Computed values

At the r²SCAN with HSE06 band edges level, a ZrPd3 contact to 6H-SiC (0001) (remark: this method failed its lab check) shows a ΦBn of 1.12 eV and a ΦBp of 1.79 eV.

At the r²SCAN+rVV10 with HSE06 band edges level, MnPt (101) deposited on NdRhO3 (011) (remark: this method failed a lab check: a barrier's change between two metals on one substrate; 4f levels left out) shows a ΦBn of 0.87 eV and a ΦBp of 1.39 eV.

At the r²SCAN+rVV10 with HSE06 band edges level, P6/mmm NbB2(0001) on F-43m SiGe(110) (remark: this method failed a lab check: a barrier's change between two metals on one substrate) shows a ΦBn of 0.73 eV and a ΦBp of 0.28 eV.

According to r²SCAN with HSE06 band edges, MoSi2 on AlGaAs2(001) (remark: this method failed a lab check: a barrier's change between two contacts on one III–V crystal; this method failed a lab check: a barrier's change between two nitrides or other such compounds on Si or Ge) has a ΦBn of 0.98 eV and a ΦBp of 0.75 eV.

Experimentally, Ni on C (diamond) has a Schottky barrier for electrons of 4.3 eV (film, (111) face, approximate; P-doped homoepitaxial, oxygen-terminated surface, Fermi level pinned, C-V). According to r²SCAN+rVV10 with HSE06 band edges, Ni (111) bonded to diamond-type C (111) has a ΦBn of 3.91 eV.

According to r²SCAN+rVV10 with HSE06 band edges, NbSe2 (0001) deposited on CaF2 (111) (remark: this method failed a lab check: a barrier's change between two metals on one substrate) has a ΦBn of 5.32 eV and a ΦBp of 4.17 eV.

According to r²SCAN with HSE06 band edges, ScAu on Si(111) (remark: this method failed its lab check) has a ΦBn of 0.22 eV and a ΦBp of 0.90 eV.

According to r²SCAN with hybrid band edges, a-Al0.6P0.4O1.16N0.5 on a GaN substrate (remark: a learned potential made the glass; this method failed a lab check: barrier for electrons) has a conduction-band offset ΔEc (insulator relative to the semiconductor) of 3.317 eV.

According to r²SCAN with HSE06 band edges, a NiSi contact to H-terminated diamond (110) (remark: this method failed its lab check) has a ΦBn of 4.92 eV and a ΦBp of 0.38 eV.

At the r²SCAN+rVV10 with HSE06 band edges level, P4/mmm PdHg(111) on Fm-3m CaO(100) (remark: this method failed a lab check: a barrier's change between two metals on one substrate) shows a ΦBn of 2.93 eV and a ΦBp of 2.39 eV.

At the r²SCAN with HSE06 band edges level, Mn3GaC on Si(001) (remark: this method failed its lab check) shows a ΦBn of 0.31 eV and a ΦBp of 0.81 eV.

At the r²SCAN+rVV10 with HSE06 band edges level, Ag (001) bonded to Li2O (111) shows a ΦBn of 4.51 eV.

According to r²SCAN+rVV10 with HSE06 band edges, NiAs (10-10) deposited on AgAlS2 (101) (remark: this method failed a lab check: a barrier's change between two metals on one substrate) has a ΦBn of 1.80 eV and a ΦBp of 1.39 eV.

According to r²SCAN+rVV10 with HSE06 band edges, LaRh (010) deposited on hexagonal BN (0001) (remark: this method failed a lab check: a barrier's change between two metals on one substrate) has a ΦBn of 0.84 eV and a ΦBp of 4.67 eV.

At the r²SCAN with HSE06 band edges level, a Zr3Si2 contact to Si (100), with interfacial Pd (remark: this method failed its lab check) shows a ΦBn of 0.20 eV and a ΦBp of 0.92 eV.

At the r²SCAN with HSE06 band edges level, a MoAl5 contact to InAlP2 (001) (remark: this method failed its lab check) shows a ΦBn of 1.18 eV and a ΦBp of 1.05 eV.

According to r²SCAN with HSE06 band edges, a Nb contact to GaSb (100) (remark: this method failed a lab check: a barrier's change between two contacts on one III–V crystal; this method failed a lab check: a barrier's change between two nitrides or other such compounds on Si or Ge) has a ΦBn of 0.43 eV and a ΦBp of 0.10 eV.

According to r²SCAN+rVV10 with HSE06 band edges, P63/mmc Cr2AlC(0001) on F-43m GaSb(110) (remark: this method failed a lab check: a barrier's change between two metals on one substrate) has a ΦBn of 0.38 eV and a ΦBp of 0.24 eV.

According to r²SCAN with HSE06 band edges, a Mo3P contact to 3C-SiC (110) (remark: this method failed its lab check) has a ΦBn of 0.57 eV and a ΦBp of 1.65 eV.

At the r²SCAN+rVV10 with HSE06 band edges level, Mo (110) bonded to SrO (110) shows a ΦBn of 0.87 eV.

According to r²SCAN+rVV10 with HSE06 band edges, Pm-3m LaMg(111) on P63/mmc MgMoN2(0001) (remark: this method failed a lab check: a barrier's change between two metals on one substrate) has a ΦBn of 1.02 eV and a ΦBp of 0.26 eV.

According to r²SCAN+rVV10 with HSE06 band edges, Pd4S (100) deposited on Cu3NbSe4 (110) (remark: this method failed a lab check: a barrier's change between two metals on one substrate) has a ΦBn of 0.79 eV and a ΦBp of 1.36 eV.

At the r²SCAN+rVV10 with HSE06 band edges level, RuAl(110) on LiYF4(101) (scheelite structure) shows a ΦBn of 4.02 eV.

At the r²SCAN+rVV10 with HSE06 band edges level, P6/mmm TaB2(10-12) on P42/mnm ZnF2(100) (remark: this method failed a lab check: a barrier's change between two metals on one substrate) shows a ΦBn of 0.96 eV and a ΦBp of 5.19 eV.